Calculated properties

Formula  Case  Method  Remark  Result
the gas-phase reaction HiPr-amd → CH3CH(CH3)NHC(CH3)NCHCH3 + CH3  HiPr-amd: N,N'-diisopropylacetamidine  r2SCAN+rVV10//PBE0-D3(BJ)  not checked against measurements  reaction enthalpy at 298 K 274.7 kJ/mol
gas-phase reaction Ga(OMe)3 + NH3 → Ga(NH2)(OMe)2 + MeOH  -  r2SCAN-D4//PBE0-D3(BJ)  not checked against measurements  reaction enthalpy at 298 K 16.0 kJ/mol
gas-phase reaction MoOF4 + Si(O)(OSiH3)2 → MoO(OSiF(OSiH3)2)F3  second reactant: a molecular model of a silanone, which is an Si=O; surface modeled: silica  r2SCAN-D4//ωB97X-D3(BJ)  not checked against measurements; the new group bends back onto the metal, which a surface may not allow  enthalpy of reaction at 298 K -338.5 kJ/mol
gas-phase reaction MoBr4 → MoBr3 + Br  -  RPBE//PBE0-D3(BJ)  not checked against measurements  reaction enthalpy at 298 K 269.8 kJ/mol
gas-phase reaction ZnHCl → Zn + HCl  -  PBE0-D3(BJ)  not checked against measurements  reaction enthalpy at 298 K 117.5 kJ/mol; reaction entropy change at 298 K, 1 bar 103 J/(mol K)
gas-phase reaction Ti(OMe)3(OiPr) → Ti(OH)(OMe)3 + propene  -  CCSD(T)//PBE0-D3(BJ)  not checked against measurements  reaction enthalpy at 298 K 71.9 kJ/mol
gas-phase reaction BiH2(SiH3) → BiH + SiH4  -  ωB97M-V//PBE0-D3(BJ)  not checked against measurements; spin-orbit coupling is treated only roughly  reaction enthalpy at 298 K 36.7 kJ/mol; free energy change ΔG for the reaction at 298 K, 1 bar 6 kJ/mol; free energy change ΔG for the reaction at 500 K, 1 bar -15 kJ/mol; free energy change ΔG for the reaction at 700 K, 1 bar -35 kJ/mol
gas-phase reaction Zn(OtBu)2 + HF → ZnF(OtBu) + tBuOH  -  ωB97M-V//PBE0-D3(BJ)  not checked against measurements  reaction enthalpy at 298 K -30.7 kJ/mol; free energy change ΔG for the reaction at 298 K, 1 bar -41 kJ/mol; free energy change ΔG for the reaction at 500 K, 1 bar -50 kJ/mol; free energy change ΔG for the reaction at 700 K, 1 bar -59 kJ/mol
gas-phase reaction Rh(dmap)3 + H2 → RhH(dmap)2 + Hdmap  dmap: 1-dimethylamino-2-propoxo  r2SCAN-D4//PBE0-D3(BJ)  not checked against measurements  reaction enthalpy at 298 K -8.4 kJ/mol
gas-phase reaction CH3CH2OH + Si(OCH3)(OSiH3)3 → CH3OH + Si(OSiH3)3(OCH2CH3)  second reactant: a molecular model of a methoxy group; surface modeled: silica  PBE0-D3(BJ)//ωB97X-D3(BJ)  not checked against measurements  enthalpy of reaction at 298 K -2.1 kJ/mol
gas-phase reaction VCp2 + H2O → VCp(OH) + CpH  -  PBE0-D3(BJ)  not checked against measurements  reaction enthalpy at 298 K 119.1 kJ/mol; reaction entropy change at 298 K, 1 bar 43 J/(mol K)
the gas-phase reaction BiH2(OtBu) → BiH2(OH) + Me2C=CH2  -  CCSD(T)//PBE0-D3(BJ)  not checked against measurements  reaction enthalpy at 298 K 62.1 kJ/mol
gas-phase reaction BH2Br → BHBr + H  -  rev-vdW-DF2//PBE0-D3(BJ)  not checked against measurements  reaction enthalpy at 298 K 427.7 kJ/mol
gas-phase reaction ZrCp(NMe2)3 + H2O → ZrCp(NMe2)2(OH) + HNMe2  -  r2SCAN-D4//PBE0-D3(BJ)  not checked against measurements  reaction enthalpy at 298 K -62.2 kJ/mol
the gas-phase oxygen transfer Ir(acac) + N2O → IrO(acac) + N2  acac: acetylacetonate  ωB97M-V//ωB97X-D3(BJ)  this method missed its lab check on transition metals' reaction enthalpies; strong spin-orbit coupling is left out  enthalpy of reaction at 298 K -336.9 kJ/mol; ΔG_r at 1 bar and 100 °C -341.3 kJ/mol; ΔG_r at 1 bar and 200 °C -342.3 kJ/mol; ΔG_r at 1 bar and 300 °C -343.3 kJ/mol; ΔG_r at 1 bar and 400 °C -344.4 kJ/mol
the gas-phase reaction Pt(MeCp)(CH3)3 → Pt(CH3)2 + cyclo[C(CH3)CHCH(CH3)CHCH]  -  RPBE//PBE0-D3(BJ)  not checked against measurements  reaction enthalpy at 298 K 60.6 kJ/mol